Computed values

isolated Ne⁰–Cd⁰ atom pair, lowest electronic state found by scalar-relativistic r2SCAN -> gap from the lowest to the next electron configuration found with the atoms 1.1 Å apart 0.08 eV
isolated Ru⁰–Os⁰ atom pair, lowest electronic state found by scalar-relativistic r2SCAN -> gap from the lowest to the next electron configuration found with the atoms 1 Å apart 0.18 eV, gap from the lowest to the next electron configuration found with the atoms 1.1 Å apart 0.12 eV, gap from the lowest to the next electron configuration found with the atoms 1.2 Å apart 0.37 eV, gap from the lowest to the next electron configuration found with the atoms 1.3 Å apart 0.75 eV, gap from the lowest to the next electron configuration found with the atoms 1.4 Å apart 0.17 eV, gap from the lowest to the next electron configuration found with the atoms 1.5 Å apart 0.45 eV
isolated Ni⁰–Rh⁰ atom pair, lowest electronic state found by scalar-relativistic r2SCAN -> gap from the lowest to the next electron configuration found with the atoms 1.6 Å apart 0.35 eV, gap from the lowest to the next electron configuration found with the atoms 1.8 Å apart 0.27 eV, gap from the lowest to the next electron configuration found with the atoms 2 Å apart 0.02 eV
isolated Cr⁰–Rh⁰ atom pair, lowest electronic state found by scalar-relativistic r2SCAN -> gap from the lowest to the next electron configuration found with the atoms 0.45 Å apart 0.53 eV, gap from the lowest to the next electron configuration found with the atoms 0.5 Å apart 0.38 eV, gap from the lowest to the next electron configuration found with the atoms 0.6 Å apart 0.36 eV, gap from the lowest to the next electron configuration found with the atoms 0.7 Å apart 0.26 eV, gap from the lowest to the next electron configuration found with the atoms 0.8 Å apart 0.14 eV, gap from the lowest to the next electron configuration found with the atoms 0.9 Å apart 0.18 eV
isolated Al⁰–Fe⁰ atom pair, lowest electronic state found by scalar-relativistic r2SCAN -> gap from the lowest to the next electron configuration found with the atoms 1.2 Å apart 0.02 eV, gap from the lowest to the next electron configuration found with the atoms 1.3 Å apart 0.09 eV, gap from the lowest to the next electron configuration found with the atoms 1.4 Å apart 0.52 eV, gap from the lowest to the next electron configuration found with the atoms 1.6 Å apart 0.02 eV, gap from the lowest to the next electron configuration found with the atoms 1.8 Å apart 0.12 eV, gap from the lowest to the next electron configuration found with the atoms 2 Å apart 0.37 eV
isolated Mg⁰–P⁰ atom pair, lowest electronic state found by scalar-relativistic r2SCAN -> gap from the lowest to the next electron configuration found with the atoms 2.2 Å apart 0.05 eV
isolated Na⁰–Hf⁰ atom pair, lowest electronic state found by scalar-relativistic r2SCAN -> gap from the lowest to the next electron configuration found with the atoms 2.2 Å apart 0.30 eV, gap from the lowest to the next electron configuration found with the atoms 2.4 Å apart 0.23 eV, gap from the lowest to the next electron configuration found with the atoms 2.6 Å apart 0.06 eV, gap from the lowest to the next electron configuration found with the atoms 2.8 Å apart 0.02 eV
isolated Si⁰–Ni⁰ atom pair, lowest electronic state found by scalar-relativistic r2SCAN -> gap from the lowest to the next electron configuration found with the atoms 1.6 Å apart 0.57 eV, gap from the lowest to the next electron configuration found with the atoms 1.8 Å apart 0.67 eV
isolated H⁰–Mg⁰ atom pair, lowest electronic state found by scalar-relativistic r2SCAN -> gap from the lowest to the next electron configuration found with the atoms 0.25 Å apart 0.53 eV, gap from the lowest to the next electron configuration found with the atoms 0.3 Å apart 0.49 eV, gap from the lowest to the next electron configuration found with the atoms 0.35 Å apart 0.47 eV, gap from the lowest to the next electron configuration found with the atoms 0.4 Å apart 0.49 eV, gap from the lowest to the next electron configuration found with the atoms 0.45 Å apart 0.55 eV, gap from the lowest to the next electron configuration found with the atoms 0.5 Å apart 0.65 eV
an isolated pair of neutral He and S atoms, lowest electronic state found by scalar-relativistic r2SCAN -> gap from the lowest to the next electron configuration found with the atoms 2.6 Å apart 0.12 eV, gap from the lowest to the next electron configuration found with the atoms 2.8 Å apart 0.07 eV
isolated H⁰–Lu⁰ atom pair, lowest electronic state found by scalar-relativistic r2SCAN -> gap from the lowest to the next electron configuration found with the atoms 0.3 Å apart 0.13 eV, gap from the lowest to the next electron configuration found with the atoms 0.35 Å apart 0.18 eV, gap from the lowest to the next electron configuration found with the atoms 0.4 Å apart 0.25 eV, gap from the lowest to the next electron configuration found with the atoms 0.45 Å apart 0.29 eV, gap from the lowest to the next electron configuration found with the atoms 0.5 Å apart 0.04 eV, gap from the lowest to the next electron configuration found with the atoms 0.6 Å apart 0.54 eV
isolated Al⁰–Rb⁰ atom pair, lowest electronic state found by scalar-relativistic r2SCAN -> gap from the lowest to the next electron configuration found with the atoms 0.25 Å apart 0.02 eV, gap from the lowest to the next electron configuration found with the atoms 0.35 Å apart 0.69 eV, gap from the lowest to the next electron configuration found with the atoms 0.4 Å apart 0.01 eV, gap from the lowest to the next electron configuration found with the atoms 0.45 Å apart 0.22 eV, gap from the lowest to the next electron configuration found with the atoms 0.5 Å apart 0.19 eV, gap from the lowest to the next electron configuration found with the atoms 0.6 Å apart 0.29 eV
isolated Fe⁰–Pd⁰ atom pair, lowest electronic state found by scalar-relativistic r2SCAN -> gap from the lowest to the next electron configuration found with the atoms 0.35 Å apart 0.12 eV, gap from the lowest to the next electron configuration found with the atoms 0.4 Å apart 0.58 eV, gap from the lowest to the next electron configuration found with the atoms 0.45 Å apart 0.56 eV, gap from the lowest to the next electron configuration found with the atoms 0.5 Å apart 0.37 eV, gap from the lowest to the next electron configuration found with the atoms 0.6 Å apart 0.69 eV, gap from the lowest to the next electron configuration found with the atoms 0.7 Å apart 0.75 eV
isolated N⁰–Ge⁰ atom pair, lowest electronic state found by scalar-relativistic r2SCAN -> gap from the lowest to the next electron configuration found with the atoms 0.125 Å apart 0.84 eV, gap from the lowest to the next electron configuration found with the atoms 0.15 Å apart 0.50 eV, gap from the lowest to the next electron configuration found with the atoms 0.2 Å apart 0.04 eV, gap from the lowest to the next electron configuration found with the atoms 0.25 Å apart 0.17 eV, gap from the lowest to the next electron configuration found with the atoms 0.3 Å apart 0.16 eV, gap from the lowest to the next electron configuration found with the atoms 0.5 Å apart 0.91 eV
an isolated pair of neutral Se and Ag atoms, lowest electronic state found by scalar-relativistic r2SCAN -> gap from the lowest to the next electron configuration found with the atoms 0.35 Å apart 0.21 eV, gap from the lowest to the next electron configuration found with the atoms 0.45 Å apart 0.57 eV, gap from the lowest to the next electron configuration found with the atoms 1 Å apart 0.98 eV, gap from the lowest to the next electron configuration found with the atoms 1.1 Å apart 0.26 eV, gap from the lowest to the next electron configuration found with the atoms 1.2 Å apart 0.24 eV, gap from the lowest to the next electron configuration found with the atoms 1.3 Å apart 0.58 eV
isolated Ti⁰–Nb⁰ atom pair, lowest electronic state found by scalar-relativistic r2SCAN -> gap from the lowest to the next electron configuration found with the atoms 1.6 Å apart 0.27 eV, gap from the lowest to the next electron configuration found with the atoms 1.8 Å apart 0.44 eV, gap from the lowest to the next electron configuration found with the atoms 2 Å apart 0.26 eV
an isolated pair of neutral Te atoms, lowest electronic state found by scalar-relativistic r2SCAN -> gap from the lowest to the next electron configuration found with the atoms 2 Å apart 0.98 eV, gap from the lowest to the next electron configuration found with the atoms 2.2 Å apart 0.96 eV, gap from the lowest to the next electron configuration found with the atoms 2.4 Å apart 0.94 eV
isolated Cu⁰–La⁰ atom pair, lowest electronic state found by scalar-relativistic r2SCAN -> gap from the lowest to the next electron configuration found with the atoms 2 Å apart 0.14 eV, gap from the lowest to the next electron configuration found with the atoms 2.2 Å apart 0.04 eV
isolated Cr⁰–Se⁰ atom pair, lowest electronic state found by scalar-relativistic r2SCAN -> gap from the lowest to the next electron configuration found with the atoms 1.1 Å apart 0.32 eV, gap from the lowest to the next electron configuration found with the atoms 1.2 Å apart 0.48 eV, gap from the lowest to the next electron configuration found with the atoms 1.3 Å apart 0.10 eV, gap from the lowest to the next electron configuration found with the atoms 1.4 Å apart 0.01 eV, gap from the lowest to the next electron configuration found with the atoms 1.5 Å apart 0.18 eV, gap from the lowest to the next electron configuration found with the atoms 1.6 Å apart 0.41 eV
isolated Mn⁰–Mo⁰ atom pair, lowest electronic state found by scalar-relativistic r2SCAN -> gap from the lowest to the next electron configuration found with the atoms 1 Å apart 0.37 eV, gap from the lowest to the next electron configuration found with the atoms 1.1 Å apart 0.26 eV, gap from the lowest to the next electron configuration found with the atoms 1.2 Å apart 0.12 eV, gap from the lowest to the next electron configuration found with the atoms 1.3 Å apart 0.04 eV, gap from the lowest to the next electron configuration found with the atoms 1.4 Å apart 0.02 eV, gap from the lowest to the next electron configuration found with the atoms 1.6 Å apart 0.01 eV
isolated Fe⁰–Re⁰ atom pair, lowest electronic state found by scalar-relativistic r2SCAN -> gap from the lowest to the next electron configuration found with the atoms 0.9 Å apart 0.07 eV, gap from the lowest to the next electron configuration found with the atoms 1.1 Å apart 0.01 eV, gap from the lowest to the next electron configuration found with the atoms 1.2 Å apart 0.28 eV, gap from the lowest to the next electron configuration found with the atoms 1.3 Å apart 0.52 eV, gap from the lowest to the next electron configuration found with the atoms 1.4 Å apart 0.69 eV, gap from the lowest to the next electron configuration found with the atoms 1.5 Å apart 0.73 eV
an isolated pair of neutral Na and S atoms, lowest electronic state found by scalar-relativistic r2SCAN -> gap from the lowest to the next electron configuration found with the atoms 0.4 Å apart 0.52 eV, gap from the lowest to the next electron configuration found with the atoms 0.45 Å apart 0.43 eV, gap from the lowest to the next electron configuration found with the atoms 1.8 Å apart 0.47 eV, gap from the lowest to the next electron configuration found with the atoms 2 Å apart 0.05 eV, gap from the lowest to the next electron configuration found with the atoms 2.2 Å apart 0.34 eV
isolated Ar⁰–Tc⁰ atom pair, lowest electronic state found by scalar-relativistic r2SCAN -> gap from the lowest to the next electron configuration found with the atoms 1.5 Å apart 0.65 eV, gap from the lowest to the next electron configuration found with the atoms 1.6 Å apart 0.40 eV, gap from the lowest to the next electron configuration found with the atoms 1.8 Å apart 0.10 eV, gap from the lowest to the next electron configuration found with the atoms 2 Å apart 0.12 eV, gap from the lowest to the next electron configuration found with the atoms 2.2 Å apart 0.18 eV, gap from the lowest to the next electron configuration found with the atoms 2.4 Å apart 0.15 eV
isolated Ti⁰–Fe⁰ atom pair, lowest electronic state found by scalar-relativistic r2SCAN -> gap from the lowest to the next electron configuration found with the atoms 1.3 Å apart 0.97 eV
isolated Si⁰–Os⁰ atom pair, lowest electronic state found by scalar-relativistic r2SCAN -> gap from the lowest to the next electron configuration found with the atoms 1.8 Å apart 0.08 eV, gap from the lowest to the next electron configuration found with the atoms 2 Å apart 0.14 eV
isolated Xe⁰–Pt⁰ atom pair, lowest electronic state found by scalar-relativistic r2SCAN -> gap from the lowest to the next electron configuration found with the atoms 0.45 Å apart 0.44 eV, gap from the lowest to the next electron configuration found with the atoms 0.5 Å apart 0.03 eV, gap from the lowest to the next electron configuration found with the atoms 0.6 Å apart 0.48 eV, gap from the lowest to the next electron configuration found with the atoms 0.7 Å apart 0.56 eV, gap from the lowest to the next electron configuration found with the atoms 0.9 Å apart 0.59 eV, gap from the lowest to the next electron configuration found with the atoms 2.4 Å apart 0.85 eV
isolated Na⁰–Zr⁰ atom pair, lowest electronic state found by scalar-relativistic r2SCAN -> gap from the lowest to the next electron configuration found with the atoms 1.2 Å apart 0.58 eV, gap from the lowest to the next electron configuration found with the atoms 1.3 Å apart 0.19 eV, gap from the lowest to the next electron configuration found with the atoms 1.4 Å apart 0.27 eV, gap from the lowest to the next electron configuration found with the atoms 1.5 Å apart 0.54 eV, gap from the lowest to the next electron configuration found with the atoms 1.6 Å apart 0.56 eV, gap from the lowest to the next electron configuration found with the atoms 1.8 Å apart 0.60 eV
isolated Na⁰–Mo⁰ atom pair, lowest electronic state found by scalar-relativistic r2SCAN -> gap from the lowest to the next electron configuration found with the atoms 1.3 Å apart 0.33 eV, gap from the lowest to the next electron configuration found with the atoms 1.4 Å apart 0.12 eV, gap from the lowest to the next electron configuration found with the atoms 1.5 Å apart 0.06 eV, gap from the lowest to the next electron configuration found with the atoms 1.6 Å apart 0.38 eV, gap from the lowest to the next electron configuration found with the atoms 1.8 Å apart 0.94 eV, gap from the lowest to the next electron configuration found with the atoms 2 Å apart 0.81 eV
isolated He⁰–Mn⁰ atom pair, lowest electronic state found by scalar-relativistic r2SCAN -> gap from the lowest to the next electron configuration found with the atoms 1.5 Å apart 0.58 eV, gap from the lowest to the next electron configuration found with the atoms 1.6 Å apart 0.67 eV, gap from the lowest to the next electron configuration found with the atoms 1.8 Å apart 0.84 eV
isolated Mg⁰–Au⁰ atom pair, lowest electronic state found by scalar-relativistic r2SCAN -> gap from the lowest to the next electron configuration found with the atoms 0.7 Å apart 0.31 eV, gap from the lowest to the next electron configuration found with the atoms 0.8 Å apart 0.95 eV, gap from the lowest to the next electron configuration found with the atoms 1 Å apart 0.21 eV, gap from the lowest to the next electron configuration found with the atoms 1.1 Å apart 0.20 eV, gap from the lowest to the next electron configuration found with the atoms 1.2 Å apart 0.54 eV, gap from the lowest to the next electron configuration found with the atoms 1.3 Å apart 0.85 eV
an isolated pair of neutral Sn and Bi atoms, lowest electronic state found by scalar-relativistic r2SCAN -> gap from the lowest to the next electron configuration found with the atoms 0.4 Å apart 0.69 eV, gap from the lowest to the next electron configuration found with the atoms 0.45 Å apart 0.73 eV, gap from the lowest to the next electron configuration found with the atoms 0.5 Å apart 0.24 eV, gap from the lowest to the next electron configuration found with the atoms 0.6 Å apart 0.02 eV, gap from the lowest to the next electron configuration found with the atoms 0.7 Å apart 0.44 eV, gap from the lowest to the next electron configuration found with the atoms 0.8 Å apart 0.17 eV
isolated P⁰–Sc⁰ atom pair, lowest electronic state found by scalar-relativistic r2SCAN -> gap from the lowest to the next electron configuration found with the atoms 0.15 Å apart 0.51 eV, gap from the lowest to the next electron configuration found with the atoms 0.2 Å apart 0.46 eV, gap from the lowest to the next electron configuration found with the atoms 0.25 Å apart 0.25 eV, gap from the lowest to the next electron configuration found with the atoms 0.3 Å apart 0.48 eV, gap from the lowest to the next electron configuration found with the atoms 0.35 Å apart 0.79 eV, gap from the lowest to the next electron configuration found with the atoms 0.7 Å apart 0.21 eV